First-principles data

formula  space group  case  method  calculated band gap [eV]
zirconium platinum germanide ZrPtGe2  #31  +2.4% biaxial strain parallel to (010)  PBE+SOC  0.00